Computed values

When the (0 1 0) surface of TiNbO4 (space group Cmmm, orthorhombic) (6.8 Å film) is calculated with PBE+U (remark: doubtful: it includes the strain energy of another functional's geometry), the surface energy per unit area is 0.7 J m-2. We ran GGA-PBEsol on a neutral Al vacancy (site 2 of 2) in Al5GaN6 (space group P31m) (36-atom cell) and found that its avg. 1NN radial relaxation around the defect (+ outward, − inward) is 0.186 Å and its max. displacement of host atoms is 0.203 Å. When the (11-20) surface of HfSiC2 (space group P3m1) (5.0 Å film) is calculated with DFT-LDA, the surface energy per unit area is 2.0 J m-2. We ran GGA-PBEsol on a (101) film of RbInTe2 (about 8 Å thick) and found that its conduction band minimum below the vacuum level is 3.3 eV.